ScInAlN3 [P-3m1, trigonal] by LDA => cell volume per atom 10.4 Å3/atom
ZnGa2SiAs4 [I-42m, tetragonal], -2% (100) biaxial strain by r2SCAN => cell volume per atom 21.6 Å3/atom
In5AlP4As2 [P3m1, trigonal], +2.4% (0001) biaxial strain by PBEsol => cell volume per atom 26.3 Å3/atom
Ti4Al3 [P6/mmm] by EAM (force field) (remark: doubtful: it relaxed to a cell whose proportions differ from the given one's by over 8%) => cell volume per atom 16.8 Å3/atom
Pb2SiGeC2 [P3m1] by PET-MAD-S 1.6 (machine-learned potential) => cell volume per atom 19.2 Å3/atom
Ti2TaSb [P4/mmm, tetragonal] by LDA => cell volume per atom 17.0 Å3/atom
Cu2ZnPd [Fm-3m] by r2SCAN => cell volume per atom 12.9 Å3/atom
TlLiMg3O4 [Cm, monoclinic] by r2SCAN => cell volume per atom 12.6 Å3/atom
Cs2RbMg3H9 [R-3m, rhombohedral] by PBEsol => cell volume per atom 15.6 Å3/atom
SrCaTe6 [P-4] by AM05 => cell volume per atom 31.1 Å3/atom
ZrGe [P63/mmc, hexagonal] by TM => cell volume per atom 19.8 Å3/atom
Sr2Fe3O5 [Cmmm, orthorhombic] by PBEsol (remark: doubtful) => cell volume per atom 12.7 Å3/atom